A (110) slab of AuSn (#221) (9.9 Å film) was studied in r2SCAN, where its calculated energy gap equals 0.00 eV. Experimentally, bulk AuSn (B8_1, P63/mmc) has a band gap of 0 eV (a metal, no gap).

A (10-11) slab of InScO (#166) (11.8 Å film) was studied in r2SCAN, where its calculated energy gap equals 0.00 eV.

Rb2AuCuTe2 (C2/m) was studied in LDA, where its calculated energy gap equals 1.36 eV.

Within PBEsol+SOC, IrMnCrSi (#216) (remark: doubtful) is found to have a calculated energy gap of 0.00 eV.